Relaxed structures from a DFT study of the Se vacancy at the Zn core of the 30° Shockley partial in ZnSe (F-43m)

They can include metastable forms and reference structures, such as a clean host or a free molecule. Learned potentials proposed many of the starting structures, and made any amorphous part.

The defect in the dipole's cell (Se287Zn288), relaxed in r2SCAN:
575
Lattice="21.4935 -19.6491 0.9503 20.2659 19.6491 -1.1305 0 0 16.0278" pbc="T T T"
Se 11.006 9.372 -0.537
Zn 27.243 10.262 -0.518
Se 27.238 12.689 -0.483
Se 15.692 6.112 -0.378
Zn 24.964 6.975 -0.407
Se 17.988 9.385 -0.379
Se 24.941 9.414 -0.429
Zn 13.327 10.173 -0.437
Zn 20.304 10.208 -0.376
Se 13.348 12.659 -0.432
Se 20.313 12.663 -0.355
Zn 15.684 13.453 -0.363
Zn 22.632 13.5 -0.386
Zn 22.735 3.687 -0.262
Se 22.67 6.133 -0.349
Zn 18.004 6.924 -0.345
Se 22.662 15.947 -0.317
Zn 18.075 16.763 -0.269
Zn 20.626 0.409 -0.079
Se 25.336 -0.405 -0.041
Zn 13.696 0.389 -0.031
Zn 27.625 0.459 0.004
Se 16.17 -3.688 0.148
Se 23.137 -3.673 0.096
Zn 18.456 -2.862 0.086
Zn 25.442 -2.86 0.133
Se 27.844 -6.965 0.248
Se 30.14 -3.653 0.233
Se 13.922 -6.963 0.331
Zn 30.154 -6.174 0.323
Zn 11.546 -2.863 0.289
Zn 9.292 -6.144 0.544
Zn 32.5 -3.387 0.541
Se 9.272 -3.729 0.615
Se 37.225 -3.724 0.666
Zn 4.723 -2.852 0.748
Se 39.65 -0.424 0.815
Se 4.796 -0.402 0.856
Zn 37.377 0.436 0.92
Zn 2.531 0.427 0.956
Zn 9.388 0.277 1.051
Se 37.569 2.877 1.079
Zn 5.119 3.672 1.195
Zn 32.992 3.815 1.33
Se 33.069 6.222 1.276
Se 9.816 2.76 1.367
Se 30.755 2.909 1.436
Zn 7.516 6.89 1.4
Se 12.165 6.043 1.536
Zn 28.422 7.029 1.466
Se 28.411 9.453 1.472
Zn 26.087 13.512 1.534
Zn 12.173 3.531 1.591
Se 26.14 6.156 1.589
Zn 14.479 6.879 1.612
Se 14.492 9.361 1.571
Se 21.468 9.396 1.625
Zn 16.813 10.18 1.622
Zn 23.777 10.229 1.581
Se 16.835 12.649 1.638
Se 23.774 12.671 1.608
Zn 31.435 0.471 1.689
Se 16.96 2.851 1.725
Se 23.914 2.858 1.746
Zn 19.257 3.668 1.747
Zn 26.183 3.718 1.664
Se 19.19 6.123 1.664
Zn 21.494 6.946 1.653
Zn 19.161 13.477 1.652
Se 19.202 15.935 1.725
Zn 21.534 16.777 1.7
Se 21.813 -0.414 1.936
Se 28.997 -0.343 1.948
Zn 17.154 0.4 1.917
Zn 24.098 0.413 1.919
Se 14.886 -0.424 1.974
Se 24.246 -16.768 2.11
Zn 19.632 -15.94 2.142
Se 19.64 -3.678 2.098
Se 26.666 -3.657 2.147
Zn 14.977 -2.867 2.14
Zn 21.939 -2.865 2.085
Se 19.699 -13.49 2.213
Se 26.657 -13.506 2.226
Zn 22.025 -12.669 2.192
Se 22.043 -10.211 2.213
Zn 24.365 -9.403 2.229
Se 17.389 -6.943 2.23
Se 24.363 -6.937 2.193
Zn 19.694 -6.126 2.181
Zn 26.681 -6.133 2.242
Zn 28.962 -2.793 2.225
Zn 15.123 -12.635 2.301
Se 29.017 -10.266 2.318
Se 15.106 -10.205 2.331
Zn 17.416 -9.384 2.251
Se 31.347 -6.955 2.347
Zn 12.751 -6.132 2.337
Se 12.707 -3.713 2.287
Zn 31.336 -9.454 2.402
Zn 10.46 -9.383 2.486
Se 10.448 -6.961 2.531
Zn 33.681 -6.176 2.521
Se 33.701 -3.656 2.586
Zn 8.133 -2.823 2.629
Zn 36.078 -2.836 2.64
Se 5.826 -3.709 2.735
Zn 33.653 0.422 2.664
Se 36.025 -0.383 2.799
Zn 40.837 0.418 2.824
Se 1.357 -0.413 2.948
Zn 6.01 0.366 2.866
Se 8.221 -0.464 2.98
Zn 36.436 3.732 3.09
Se 6.26 2.84 3.198
Se 34.148 2.868 3.222
Zn 31.908 7.03 3.3
Zn 8.662 3.499 3.384
Zn 29.599 3.788 3.412
Se 8.671 6.03 3.407
Se 29.6 6.21 3.445
Zn 10.987 6.869 3.517
Se 11.002 9.365 3.466
Zn 27.243 10.261 3.487
Se 27.238 12.688 3.523
Se 13.436 2.799 3.634
Se 15.689 6.105 3.625
Zn 24.965 6.973 3.594
Se 17.988 9.383 3.627
Se 24.941 9.412 3.577
Zn 13.323 10.176 3.562
Zn 20.303 10.208 3.629
Se 13.348 12.662 3.566
Zn 15.677 13.479 3.631
Zn 22.631 13.499 3.62
Se 27.362 2.874 3.661
Zn 15.729 3.637 3.702
Zn 22.735 3.685 3.737
Se 22.67 6.132 3.658
Zn 18.001 6.922 3.659
Se 20.312 12.663 3.65
Se 22.661 15.947 3.69
Zn 18.052 16.773 3.725
Zn 27.585 0.438 3.839
Se 20.448 2.855 3.763
Se 11.443 -0.508 3.859
Se 18.338 -0.414 3.938
Se 25.308 -0.417 3.926
Zn 20.621 0.408 3.921
Zn 13.654 0.324 3.98
Se 20.761 -16.778 4.133
Zn 23.099 -15.95 4.115
Se 23.132 -3.678 4.102
Zn 18.45 -2.862 4.091
Zn 25.438 -2.872 4.123
Se 23.168 -13.49 4.191
Zn 18.563 -12.659 4.225
Zn 25.503 -12.687 4.222
Se 18.569 -10.212 4.25
Se 25.526 -10.217 4.237
Zn 20.884 -9.396 4.217
Se 20.867 -6.943 4.187
Zn 16.214 -6.122 4.234
Zn 23.178 -6.136 4.188
Se 16.161 -3.682 4.151
Se 30.193 -3.631 4.244
Se 16.244 -13.479 4.292
Zn 13.942 -9.386 4.344
Zn 27.856 -9.428 4.303
Se 13.917 -6.957 4.334
Se 27.862 -6.945 4.256
Zn 30.18 -6.131 4.335
Zn 11.564 -2.842 4.328
Se 11.628 -10.196 4.472
Zn 9.288 -6.13 4.554
Se 9.272 -3.721 4.612
Se 37.2 -3.699 4.64
Zn 32.505 -2.863 4.623
Zn 4.722 -2.853 4.758
Se 39.609 -0.414 4.788
Zn 37.306 0.423 4.808
Se 4.794 -0.403 4.877
Se 32.773 -0.411 4.945
Zn 2.528 0.425 4.963
Se 37.562 2.863 5.067
Zn 5.106 3.676 5.186
Zn 33.079 3.793 5.213
Se 33.062 6.213 5.288
Zn 30.742 0.662 5.45
Se 9.898 2.767 5.44
Zn 7.509 6.904 5.375
Se 30.75 3.03 5.457
Se 12.185 6.087 5.541
Zn 28.423 7.02 5.454
Se 28.411 9.446 5.475
Zn 26.094 13.518 5.539
Zn 12.207 3.602 5.589
Se 26.14 6.15 5.591
Zn 14.5 6.901 5.615
Se 14.498 9.377 5.573
Se 21.469 9.397 5.631
Zn 16.817 10.194 5.623
Zn 23.778 10.232 5.586
Se 16.832 12.662 5.634
Se 23.779 12.676 5.613
Se 16.956 2.851 5.728
Se 23.913 2.856 5.748
Zn 26.181 3.712 5.65
Se 19.188 6.123 5.67
Zn 21.493 6.946 5.658
Zn 19.158 13.483 5.654
Se 19.193 15.941 5.717
Zn 21.525 16.781 5.7
Zn 10.275 0.278 5.77
Zn 19.253 3.668 5.75
Se 21.81 -0.416 5.936
Zn 17.154 0.401 5.928
Zn 24.096 0.413 5.904
Se 14.888 -0.428 5.99
Se 28.702 -0.414 5.952
Se 24.239 -16.768 6.115
Zn 19.623 -15.948 6.142
Se 19.636 -3.679 6.102
Zn 21.935 -2.867 6.089
Se 19.697 -13.496 6.218
Se 26.653 -13.503 6.226
Zn 22.022 -12.675 6.199
Se 22.041 -10.217 6.22
Zn 24.363 -9.412 6.237
Se 17.387 -6.944 6.235
Se 24.355 -6.947 6.201
Zn 26.673 -6.152 6.247
Zn 19.691 -6.128 6.186
Se 26.638 -3.68 6.155
Zn 14.985 -2.868 6.158
Zn 28.955 -2.887 6.203
Zn 15.114 -12.635 6.306
Se 29.014 -10.258 6.314
Se 15.103 -10.204 6.338
Zn 17.414 -9.385 6.257
Se 12.718 -3.728 6.304
Zn 31.336 -9.455 6.406
Se 31.35 -6.962 6.353
Zn 12.753 -6.147 6.351
Zn 10.46 -9.389 6.491
Se 10.447 -6.968 6.534
Zn 33.681 -6.185 6.52
Se 33.729 -3.706 6.584
Zn 8.164 -2.856 6.647
Se 5.842 -3.698 6.741
Zn 36.077 -2.895 6.667
Zn 40.812 0.418 6.801
Se 1.337 -0.41 6.944
Se 8.211 -0.436 6.905
Se 36.224 -0.432 6.857
Zn 5.977 0.44 6.872
Zn 33.985 0.47 6.93
Zn 36.464 3.717 7.086
Se 6.271 2.882 7.194
Se 34.141 2.895 7.215
Zn 31.91 7.029 7.306
Zn 8.67 3.617 7.371
Se 8.663 6.1 7.401
Zn 29.558 3.829 7.464
Se 29.591 6.237 7.458
Zn 10.999 6.877 7.531
Se 11.006 9.37 7.475
Zn 27.243 10.259 7.489
Se 27.238 12.688 7.529
Se 13.447 2.829 7.639
Se 15.692 6.11 7.632
Zn 24.965 6.972 7.596
Se 17.987 9.387 7.629
Se 24.941 9.412 7.582
Zn 13.328 10.172 7.572
Zn 20.303 10.21 7.634
Se 13.355 12.651 7.572
Zn 15.684 13.46 7.644
Zn 22.63 13.501 7.624
Se 27.338 2.891 7.678
Zn 15.751 3.646 7.715
Zn 22.734 3.684 7.742
Se 22.671 6.131 7.663
Zn 18.004 6.925 7.666
Se 20.31 12.665 7.652
Se 22.658 15.949 7.689
Zn 18.071 16.759 7.737
Se 20.447 2.855 7.767
Se 11.452 -0.463 7.94
Se 18.343 -0.416 7.944
Se 25.246 -0.425 7.948
Zn 20.624 0.407 7.925
Zn 27.485 0.468 7.914
Zn 13.697 0.388 7.983
Se 20.755 -16.779 8.135
Zn 23.096 -15.952 8.122
Se 23.12 -3.684 8.109
Zn 18.454 -2.864 8.098
Zn 25.425 -2.882 8.133
Se 23.169 -13.492 8.199
Zn 18.56 -12.663 8.228
Zn 25.507 -12.693 8.232
Se 25.528 -10.223 8.245
Zn 20.881 -9.4 8.223
Se 20.862 -6.947 8.194
Zn 16.216 -6.128 8.242
Zn 23.172 -6.141 8.194
Se 16.168 -3.689 8.162
Se 30.204 -3.634 8.244
Se 16.242 -13.49 8.295
Se 18.566 -10.216 8.256
Zn 27.86 -9.441 8.313
Se 13.921 -6.964 8.347
Se 27.863 -6.954 8.263
Zn 30.182 -6.137 8.336
Zn 11.546 -2.863 8.303
Zn 13.942 -9.391 8.353
Se 11.627 -10.197 8.481
Zn 9.292 -6.144 8.557
Se 9.272 -3.729 8.629
Zn 32.551 -2.918 8.584
Se 37.225 -3.722 8.664
Zn 4.72 -2.852 8.759
Se 39.68 -0.429 8.818
Se 4.791 -0.402 8.864
Se 32.758 -0.424 8.913
Zn 37.408 0.419 8.867
Zn 2.525 0.427 8.955
Zn 9.387 0.276 9.063
Se 37.573 2.863 9.08
Zn 5.116 3.671 9.207
Zn 33.076 3.799 9.233
Se 33.065 6.212 9.296
Zn 30.729 0.679 9.427
Se 9.816 2.759 9.381
Zn 7.515 6.888 9.413
Se 30.748 3.04 9.466
Se 12.165 6.04 9.549
Zn 28.413 7.036 9.473
Se 28.409 9.458 9.485
Zn 26.085 13.511 9.546
Zn 12.173 3.529 9.604
Se 26.134 6.161 9.603
Zn 14.48 6.873 9.624
Se 14.495 9.352 9.58
Se 21.467 9.395 9.637
Zn 16.814 10.175 9.632
Zn 23.776 10.228 9.593
Se 16.839 12.643 9.644
Se 23.771 12.67 9.619
Se 16.962 2.85 9.739
Zn 26.164 3.727 9.675
Se 19.19 6.122 9.677
Zn 21.495 6.944 9.665
Zn 19.164 13.472 9.663
Se 19.207 15.93 9.731
Zn 21.538 16.775 9.71
Se 23.903 2.858 9.76
Zn 19.259 3.667 9.761
Zn 17.158 0.399 9.933
Zn 24.066 0.415 9.935
Se 14.888 -0.424 9.988
Se 21.791 -0.42 9.952
Se 28.7 -0.407 9.953
Se 24.242 -16.769 10.12
Zn 19.634 -15.945 10.149
Se 19.632 -3.682 10.112
Zn 21.93 -2.871 10.099
Se 19.698 -13.495 10.224
Se 26.656 -13.508 10.239
Zn 22.023 -12.674 10.204
Se 22.04 -10.217 10.226
Zn 24.362 -9.412 10.241
Se 17.385 -6.947 10.245
Se 24.354 -6.947 10.206
Zn 26.672 -6.154 10.248
Zn 19.689 -6.131 10.195
Se 26.637 -3.679 10.16
Zn 14.977 -2.867 10.154
Zn 28.952 -2.889 10.188
Zn 15.121 -12.641 10.311
Se 29.016 -10.268 10.33
Se 15.104 -10.21 10.346
Zn 17.414 -9.388 10.265
Se 12.707 -3.713 10.301
Zn 31.335 -9.458 10.413
Se 31.352 -6.964 10.359
Zn 12.751 -6.132 10.351
Zn 10.46 -9.382 10.499
Se 10.447 -6.961 10.545
Zn 33.685 -6.196 10.517
Se 33.738 -3.709 10.587
Zn 8.131 -2.824 10.642
Se 5.823 -3.709 10.746
Zn 36.091 -2.904 10.671
Zn 40.86 0.42 10.824
Se 36.227 -0.437 10.868
Zn 6.005 0.365 10.876
Zn 33.984 0.462 10.901
Se 8.217 -0.464 10.991
Se 1.374 -0.415 10.958
Zn 36.472 3.715 11.097
Se 6.257 2.838 11.211
Se 34.144 2.884 11.223
Zn 31.909 7.031 11.314
Zn 8.66 3.496 11.397
Se 8.668 6.027 11.42
Zn 29.551 3.835 11.484
Se 29.59 6.241 11.466
Zn 10.985 6.862 11.53
Se 11.001 9.358 11.479
Zn 27.241 10.262 11.502
Se 27.236 12.689 11.537
Se 13.436 2.798 11.648
Se 15.689 6.103 11.639
Zn 24.962 6.974 11.614
Se 17.987 9.381 11.64
Se 24.94 9.413 11.592
Zn 13.327 10.152 11.574
Zn 20.303 10.206 11.643
Se 13.361 12.633 11.567
Zn 15.691 13.446 11.649
Zn 22.631 13.498 11.634
Se 27.336 2.891 11.687
Zn 15.73 3.635 11.717
Se 22.669 6.131 11.673
Zn 18.001 6.919 11.673
Se 20.311 12.661 11.665
Se 22.661 15.946 11.705
Zn 18.081 16.752 11.745
Se 20.448 2.854 11.78
Zn 22.734 3.684 11.761
Se 11.442 -0.508 11.873
Zn 20.624 0.407 11.95
Zn 27.487 0.469 11.933
Se 18.34 -0.414 11.957
Se 25.249 -0.426 11.959
Zn 13.653 0.323 11.994
Se 20.76 -16.777 12.146
Zn 23.101 -15.951 12.128
Se 23.121 -3.684 12.116
Zn 18.45 -2.862 12.108
Zn 25.426 -2.882 12.143
Se 23.168 -13.492 12.205
Zn 18.563 -12.665 12.236
Zn 25.503 -12.689 12.236
Zn 20.881 -9.401 12.23
Se 20.862 -6.948 12.201
Zn 16.214 -6.123 12.249
Zn 23.172 -6.142 12.201
Se 16.16 -3.683 12.167
Se 30.199 -3.637 12.238
Se 16.244 -13.494 12.304
Se 18.567 -10.218 12.263
Se 25.525 -10.22 12.251
Zn 27.855 -9.433 12.315
Se 13.917 -6.958 12.349
Se 27.861 -6.948 12.267
Zn 30.182 -6.148 12.34
Zn 11.563 -2.842 12.341
Zn 13.943 -9.386 12.357
Se 11.628 -10.196 12.487
Zn 9.287 -6.129 12.568
Se 9.27 -3.72 12.626
Zn 32.539 -2.95 12.573
Se 37.233 -3.733 12.668
Zn 4.722 -2.854 12.772
Se 39.699 -0.435 12.823
Se 4.797 -0.404 12.893
Se 32.742 -0.429 12.92
Zn 37.438 0.412 12.865
Zn 2.532 0.425 12.981
Se 37.571 2.857 13.093
Zn 5.106 3.675 13.2
Zn 33.073 3.808 13.246
Se 33.067 6.218 13.302
Zn 7.509 6.9 13.389
Zn 30.718 0.702 13.452
Se 9.897 2.766 13.454
Se 30.749 3.055 13.475
Zn 28.416 7.028 13.491
Se 28.409 9.452 13.493
Zn 12.206 3.601 13.602
Se 12.184 6.085 13.555
Se 26.137 6.155 13.613
Zn 14.5 6.896 13.631
Se 14.498 9.372 13.594
Se 21.468 9.397 13.645
Zn 16.819 10.183 13.641
Zn 23.777 10.233 13.602
Se 23.778 12.676 13.628
Zn 26.093 13.518 13.554
Se 16.955 2.851 13.744
Zn 26.177 3.718 13.701
Se 19.188 6.123 13.685
Zn 21.492 6.946 13.674
Se 16.837 12.65 13.66
Zn 19.164 13.475 13.675
Se 19.203 15.933 13.747
Zn 21.534 16.778 13.721
Zn 10.275 0.278 13.784
Se 23.913 2.855 13.773
Zn 19.253 3.668 13.768
Zn 17.154 0.402 13.946
Se 14.888 -0.428 14.005
Se 21.82 -0.414 13.968
Se 28.706 -0.408 13.957
Zn 24.109 0.414 13.973
Se 24.238 -16.769 14.13
Se 19.638 -3.678 14.118
Zn 21.937 -2.865 14.11
Zn 19.637 -15.946 14.161
Se 19.698 -13.496 14.233
Se 26.652 -13.504 14.241
Zn 22.025 -12.675 14.213
Se 22.04 -10.217 14.234
Zn 24.362 -9.412 14.25
Se 17.388 -6.944 14.249
Se 24.352 -6.947 14.214
Zn 19.693 -6.127 14.202
Se 26.637 -3.679 14.169
Zn 14.985 -2.867 14.173
Zn 28.946 -2.884 14.174
Zn 15.123 -12.635 14.318
Se 29.013 -10.261 14.329
Zn 17.416 -9.386 14.271
Zn 26.669 -6.154 14.255
Se 12.718 -3.727 14.318
Se 15.105 -10.206 14.351
Zn 31.336 -9.465 14.418
Se 31.348 -6.967 14.367
Zn 12.753 -6.146 14.365
Zn 10.459 -9.386 14.506
Se 10.447 -6.965 14.548
Zn 33.696 -6.24 14.51
Se 33.753 -3.734 14.56
Zn 34.198 0.621 14.572
Zn 8.164 -2.856 14.662
Zn 36.115 -2.935 14.683
Se 5.841 -3.698 14.756
Se 36.27 -0.464 14.879
Se 8.211 -0.436 14.92
Zn 5.978 0.44 14.889
Zn 40.838 0.421 14.854
Se 1.356 -0.413 14.973
Zn 36.466 3.718 15.113
Se 6.271 2.883 15.209
Se 34.121 2.901 15.257
Zn 31.904 7.033 15.325
Zn 8.671 3.617 15.385
Se 8.664 6.1 15.415
Zn 29.584 3.815 15.544
Se 29.595 6.227 15.477
Zn 10.999 6.877 15.545
Se 13.446 2.83 15.653
Se 27.358 2.878 15.699
Zn 15.75 3.647 15.73
Se 20.447 2.856 15.784
Se 11.452 -0.462 15.953
Se 18.345 -0.415 15.961
Zn 23.101 -15.951 16.14
Se 20.759 -16.777 16.159
Se 23.169 -13.492 16.214
Zn 18.563 -12.663 16.245
Zn 25.506 -12.695 16.247
Zn 20.883 -9.396 16.238
Se 20.868 -6.942 16.209
Zn 23.179 -6.132 16.21
Se 16.242 -13.491 16.31
Se 18.568 -10.215 16.27
Se 25.523 -10.225 16.259
Zn 27.855 -9.452 16.328
Zn 16.218 -6.127 16.256
Zn 13.944 -9.39 16.366
Se 11.627 -10.194 16.493
